DFT-PBE predicts that the (001) face of FeB-type titanium monosilicide (thickness t = 5.0 Å) has an electronic density of states near the Fermi level (within about 0.2 eV) of 1.220 states/eV per atom.
DFT-r2SCAN gives a (001) film of Sr2VO4 (about 13 Å thick) an electronic density of states near the Fermi level (within about 0.2 eV) of 0.328 states/eV per atom, a spin polarization P close to the Fermi level of 94.19 % and a maximum spin magnetic moment on a single atom of 0.769 μB.
revPBE predicts that the (100) surface of RhTe2 (Pnnm) (5.4 Å film) has an electronic density of states near the Fermi level (within about 0.2 eV) of 0.782 states/eV per atom.
optB86b-vdW predicts that the (100) face of K2Au3 (#71) (thickness t = 9.7 Å) (remark: doubtful) has an electronic density of states near the Fermi level (within about 0.2 eV) of 0.188 states/eV per atom.
DFT-PBE predicts that vanadium dioxide(R) has an electronic density of states near the Fermi level (within about 0.2 eV) of 0.483 states/eV per atom, a spin polarization P close to the Fermi level of 91.55 % and a maximum spin magnetic moment on a single atom of 1.030 μB.
revPBE predicts that the (001) face of orthorhombic nickel germanide (thickness t = 11.5 Å) has an electronic density of states near the Fermi level (within about 0.2 eV) of 0.458 states/eV per atom.
DFT-PBEsol gives theta-Al2Cu (#140) an electronic density of states near the Fermi level (within about 0.2 eV) of 0.339 states/eV per atom.
LDA (VWN) gives the (110) face of B2 ScRu (thickness t = 9.0 Å) an electronic density of states near the Fermi level (within about 0.2 eV) of 0.979 states/eV per atom.
PW91 gives a (0001) slab of Mn3Ir (~8 Å thick, outermost Mn replaced by Al) an electronic density of states near the Fermi level (within about 0.2 eV) of 0.914 states/eV per atom.
DFT-PBE predicts that the (010) face of Zr2CN (#12) (thickness t = 8.2 Å) has an electronic density of states near the Fermi level (within about 0.2 eV) of 0.312 states/eV per atom.
DFT-PBE predicts that the (001) face of orthorhombic SRO (thickness t = 5.5 Å) has an electronic density of states near the Fermi level (within about 0.2 eV) of 0.964 states/eV per atom.
DFT-PBEsol gives a (101) film of TiSb2 (about 11 Å thick, with Pb for the outermost Sb) an electronic density of states near the Fermi level (within about 0.2 eV) of 0.661 states/eV per atom.